DFT results

an isolated pair of neutral Pt and Au atoms, lowest electronic state found, the interaction energy over the bare nuclei's repulsion | scalar-relativistic r²SCAN (remark: not checked against measurements; lacks spin-orbit coupling, which matters here) | interatomic screening function at 2 Å separation 5.19e-06 | interatomic screening function at 2.2 Å separation -4.92e-05 | interatomic screening function at 2.4 Å separation -6.88e-05
isolated neutral Na–Fe atom pair, lowest-energy state found, ratio of the interatomic potential to the unscreened nuclear repulsion | scalar-relativistic r²SCAN (remark: not checked against measurements) | interatomic screening function at 0.15 Å separation 0.358 | interatomic screening function at 0.2 Å separation 0.271 | interatomic screening function at 0.25 Å separation 0.213 | interatomic screening function at 0.3 Å separation 0.173 | interatomic screening function at 0.35 Å separation 0.138 | interatomic screening function at 0.4 Å separation 0.108
isolated neutral Ag–Hf atom pair, lowest-energy state found, ratio of the interatomic potential to the unscreened nuclear repulsion | scalar-relativistic r²SCAN (remark: not checked against measurements; lacks spin-orbit coupling, which matters here) | interatomic screening function at 1.8 Å separation 0.000210 | interatomic screening function at 2 Å separation 5.93e-05 | interatomic screening function at 2.2 Å separation -2.01e-05 | interatomic screening function at 2.4 Å separation -6.21e-05
isolated neutral Al–Sb atom pair, lowest-energy state found, ratio of the interatomic potential to the unscreened nuclear repulsion | scalar-relativistic r²SCAN (remark: not checked against measurements; the basis may hold a barely bound electron too tightly) | interatomic screening function at 0.4 Å separation 0.0985